Within HSE06, In3AlAs3Sb in Pmm2, no. 25 is found to have a calculated direct gap Eg,dir of 0.694 eV, a hole conductivity effective mass (directional harmonic mean) of 0.110 m_0, a shear modulus (VRH average) of 30.84 GPa, a Young's modulus (Voigt–Reuss–Hill average) of 78.52 GPa, an isotropic Poisson ratio (VRH) of 0.273 and a HV (empirical estimate) of 4.656 GPa.
Within r²SCAN+D3(BJ), Sc2YGaN4 in R3m, no. 160 is found to have a heat of formation of -1.64 eV per atom.
Within mTASK, GaAl2As2Bi in Cm, no. 8 (remark: doubtful) is found to have a CBM effective mass of 0.19 m_0.
Within TASK, AgRhSe2 in R3m (on the lattice of KRhSe2) is found to have a calculated E_gap of 0.43 eV.